Computed values

Q: What does LAK ΔSCF on r2SCAN geometries give for the O atom (of those within 4 Å) whose 1s level changes most at an O vacancy holding one H (charge -1; with two electrons trapped on metals) in a-InGaZnO4 (remark: not checked against measurements; a learned potential made the glass; without the cell's charged background, about 0.2 eV higher per unit of positive charge; some sites may ionize in a larger cell; some sites aren't minima in HSE06; some sites include a lasting rearrangement of the glass; most sites are probably less stable than at charge +1)?
A: The ΔE_B(O 1s) relative to the O average in the defect-free film (mean of 47 sites) is -0.46 eV, the O 1s chemical shift with respect to the average O 1s binding energy in the defect-free film, lowest of 47 sites is -1.32 eV, the O 1s chemical shift with respect to the average O 1s binding energy in the defect-free film, highest of 47 sites is 0.90 eV, the ΔBE(O 1s) vs. the defect-free film's O mean, avg. of the 4 sites bonded to 2 Ga + 1 Zn is -0.19 eV, the ΔBE(O 1s) vs. the defect-free film's O mean, avg. of the 4 sites bonded to 1 Ga + 2 Zn is -0.71 eV and the ΔBE(O 1s) vs. the defect-free film's O mean, avg. of the 8 sites bonded to 2 In + 1 Ga is -0.29 eV.

Q: What does r2SCAN give for an ordered alloy with B substituting for 1 of 8 Si atoms in Si (space group Fd-3m) (electrically neutral P-43m cell of Si7B, tensile test along [111], fully relaxed apart from the imposed strain)?
A: The bond distance r_Si–B (bond with the largest elongation, ε_tensile = 0%) is 2.065 Å, the bond distance r_Si–B (bond with the largest elongation, ε_tensile = 1%) is 2.073 Å, the bond distance r_Si–B (bond with the largest elongation, ε_tensile = 2.5%) is 2.086 Å, the bond distance r_Si–B (bond with the largest elongation, ε_tensile = 5%) is 2.105 Å, the bond distance r_Si–B (bond with the largest elongation, ε_tensile = 7.5%) is 2.146 Å and the bond distance r_Si–B (bond with the largest elongation, ε_tensile = 10%) is 2.197 Å.

Q: What does r2SCAN give for the (121) twin interface in monoclinic HfO2 (remark: not checked against measurements)?
A: The grain boundary formation energy is 1.461 J/m^2 and the ΔV/A is 0.15 Å.

Q: What does rev-vdW-DF2 give for Ru(acac)2(ad) → Ru(CH3C(O)CHC(CH2)O)(acac)(ad) + H(ad) on the (10-15) face of ruthenium (acac: acetylacetonate) (remark: this method missed its lab check)?
A: The E_TS − E_IS, with the adsorbed reactant as initial state is 0.31 eV.

Task: estimate the rev-vdW-DF2//r2SCAN+rVV10 result for BCl3 adsorbed on dried amorphous SiO2, with strained, exposed Si and 1.4 free OH per nm² (1.45 nm² cell) (remark: not checked against measurements; one patch of a glass that a learned potential made; the slab has a lower form).
Answer: energy change on adsorption of the intact molecule (negative if bound) -0.46 eV

Q: What does ωB97X-D3(BJ) give for the gas-phase oxidative addition Ru(C2H5)Cp(CO) + Si2H6 → Ru(C2H5)(SiH3)2Cp(CO) (remark: the bond is only partly broken in the product)?
A: The Hirshfeld charge at the Ru center of the product is 0.27 e.